DFT results

LiNiO₆Cl in P312, No. 149, ε_biax = -1% in the (112̄0) plane by PBE => εzz (z normal to the (112̄0) plane) 0.376 %